With r²SCAN, we obtain for Y₂Ir₃Al₉ (Cmcm, no. 63) (elements: Al and Y) a lowest E_f(Al_Y + Y_Al) of 3.86 eV.